Formula  Theory  Remark  Total dielectric constant (electronic + ionic)
amorphous Ge34As10Se30Te26  DFT-r2SCAN  a learned potential made the glass  17.1
amorphous hafnium yttrium magnesium aluminum oxide (Y/(Hf+Y+Mg+Al) = 0.19, Mg/(Hf+Y+Mg+Al) = 0.13, Al/(Hf+Y+Mg+Al) = 0.06)  DFT-r2SCAN  a learned potential made the glass  17.8
amorphous In48Sn45Ga7 oxide  DFT-r2SCAN  a learned potential made the glass  14.8
amorphous boron silicon zirconium oxide (Si/(B+Si+Zr) = 0.42, Zr/(B+Si+Zr) = 0.14)  DFT-r2SCAN  a learned potential made the glass  5.27
amorphous SiLaZrON (19.8 at.% Si, 11.7 at.% La, 7.4 at.% Zr, 39.8 at.% O and 21.4 at.% N)  DFT-r2SCAN  a learned potential made the glass  15.4
amorphous hafnium aluminum oxide (Al/(Hf+Al) = 0.38)  DFT-r2SCAN  a learned potential made the glass  16.6
amorphous hafnium magnesium oxide (Mg/(Hf+Mg) = 0.43)  DFT-r2SCAN  a learned potential made the glass  16.0
amorphous Si68Al32 oxide  DFT-r2SCAN  a learned potential made the glass  4.53
amorphous zirconium barium oxide (Ba/(Zr+Ba) = 0.48)  DFT-r2SCAN  a learned potential made the glass  17.1
amorphous B-Al-O (cation ratio B:Al = 59:41)  DFT-r2SCAN  a learned potential made the glass  5.38
amorphous aluminum hafnium silicon oxide (Hf/(Al+Hf+Si) = 0.3, Si/(Al+Hf+Si) = 0.24)  DFT-r2SCAN  a learned potential made the glass  9.83
amorphous SiBAlLaON (17 at.% Si, 10 at.% B, 7.5 at.% Al, 7.1 at.% La, 33.9 at.% O and 24.6 at.% N)  DFT-r2SCAN  a learned potential made the glass  9.81